RhAl (CsCl prototype), Σ3 (112)[1-10] symmetric tilt grain boundary, Cl on Rh site, solute coverage of one atom per 0.87 nm²; PBEsol (remark: not checked against measurements); Rice-Wang change in work of separation per solute atom, solute at its most stable site on either fracture surface (negative if embrittling) -4.36 eV
C in place of Si at the WSi2(110) (tetragonal) / TiN(111) (Ti-terminated) coincidence interface, 1 solute per 0.71 nm², 4:9 surface unit cell match, twist angle 0.2°, TiN strain 1.2% and 0.4%; PBEsol (remark: the same calculation in r2SCAN missed its lab check; an idealized interface, with no sites tried inside the TiN; the conductor would break within itself first); effect of solute on work of separation, per solute atom, Rice-Wang (positive = cohesion-enhancing, negative = embrittling), TiN-side fracture surface carrying the solute -0.29 eV
In segregant at the Ta-terminated Cu(111)/WC-type TaN(0001) coincidence interface, 1 solute per 0.66 nm², 4:3 surface unit cell match, twist angle 30°, TaN strain -0.6% and -0.6%; r²SCAN (remark: this method missed its lab check; an idealized interface, with no sites tried inside the TaN; the host has moments that may be an artifact; the conductor would break within itself first); change in ideal work of separation per segregant atom, Rice-Wang thermodynamic model, segregant on the Cu fracture surface (negative if embrittling) -1.17 eV; ΔW_sep per unit area, solute staying with the Cu slab on separation -0.28 J/m2
P at the Σ17 (530)[001] STGB in bcc Mo, solute coverage of one atom per 0.87 nm²; RPBE (remark: only its sign in r2SCAN was checked against measurements); Rice-Wang change in work of separation per solute atom, solute at its most stable site on either fracture surface (negative if embrittling) -1.39 eV
interstitial N at the metastable form of the coincidence interface of IrAl(110) with O-terminated α-quartz SiO2(0001), one solute atom per 1.27 nm², matched at 10:6 surface cells, rotated by 0°, SiO2 strained by 1.4% and -0.6%; r²SCAN (remark: this method missed its lab check; an idealized interface, with no sites tried inside the SiO2; the partner has distorted; the clean interface may be only metastable; the host has moments that may be an artifact; the conductor would break within itself first; the fracture surfaces are metastable; the bare oxygen-rich face may have a lower form); effect of solute on work of separation, per solute atom, Rice-Wang (positive = cohesion-enhancing, negative = embrittling), IrAl-side fracture surface carrying the solute -0.54 eV; change in interfacial work of separation ΔW_sep per area, solute on the IrAl side after fracture -0.07 J/m2
Cl at the coincidence-site-lattice interface Ir(111)/bcc Ta(110), 1 solute per 0.77 nm², 6:5 surface unit cell match, twist angle 19.5°, Ta strain 0.8% and -1.3%; PBEsol (remark: the same calculation in r2SCAN missed its lab check; an idealized interface, with no sites tried inside the Ta; the conductor would break within itself first); change in ideal work of separation per segregant atom, Rice-Wang thermodynamic model, segregant on the Ir fracture surface (negative if embrittling) -3.90 eV
boron impurity at the (10-13)[1-210] symmetric tilt boundary in hexagonal close-packed ruthenium, solute coverage of one atom per 0.67 nm²; PBEsol (remark: only its sign in r2SCAN was checked against measurements); Rice-Wang change in work of separation per solute atom, solute at its most stable site on either fracture surface (negative if embrittling) 0.16 eV
V segregant at the coincidence interface between Cu(111) and β-Si3N4(0001), 1 solute per 0.50 nm², 9:1 surface unit cell match, twist angle 0°, Si3N4 strain -0.3% and -0.3%; RPBE (remark: the same calculation in r2SCAN missed its lab check; an idealized interface, with no sites tried inside the Si3N4; the fracture surfaces are metastable; the conductor would break within itself first; includes a transfer of charge that parted faces wouldn't have); effect of solute on work of separation, per solute atom, Rice-Wang (positive = cohesion-enhancing, negative = embrittling), Si3N4-side fracture surface carrying the solute -0.71 eV
B substituting for Si at the (113) twin boundary in C54 TiSi2, one solute atom per 0.72 nm², with a the shortest axis and c the longest; RPBE (remark: not checked against measurements; the fracture surfaces are metastable); Rice-Wang change in work of separation per solute atom, solute at its most stable site on either fracture surface (negative if embrittling) -0.20 eV
interstitial B at the coincidence interface of Al3Sc(111) with Ru(0001), one solute atom per 0.87 nm², matched at 3:13 surface cells, rotated by 16.1°, Ru strained by 2.7% and 2.7%; r²SCAN (remark: this method missed its lab check; an idealized interface, with no sites tried inside the Ru; the conductor would break within itself first); change in ideal work of separation per segregant atom, Rice-Wang thermodynamic model, segregant on the Ru fracture surface (negative if embrittling) -0.59 eV; ΔW_sep per unit area, solute staying with the Ru slab on separation -0.11 J/m2
Cu occupying an interfacial Si site in the coincidence-matched Si-terminated CoSi2(111)/Ta-terminated WC-type TaN(0001) heterostructure, 1 solute per 0.86 nm², 7:12 surface unit cell match, twist angle 10.9°, TaN strain -2.2% and -2.2%; RPBE (remark: the same calculation in r2SCAN missed its lab check; an idealized interface, with no sites tried inside the TaN; the conductor would break within itself first); effect of solute on work of separation, per solute atom, Rice-Wang (positive = cohesion-enhancing, negative = embrittling), CoSi2-side fracture surface carrying the solute 0.49 eV
As_Si at the coincidence interface of B20 CoSi(001) with O-terminated α-quartz SiO2(0001), 1 solute per 1.54 nm², 8:7 surface unit cell match, twist angle 0°, SiO2 strain 2.9% and 1.8%; RPBE (remark: the same calculation in r2SCAN missed its lab check; an idealized interface, with no sites tried inside the SiO2; the partner has distorted; the host has moments that may be an artifact; the interface was relaxed in a higher electronic state; the conductor would break within itself first; the fracture surfaces are metastable; the bare oxygen-rich face may have a lower form); effect of solute on work of separation, per solute atom, Rice-Wang (positive = cohesion-enhancing, negative = embrittling), CoSi-side fracture surface carrying the solute -1.27 eV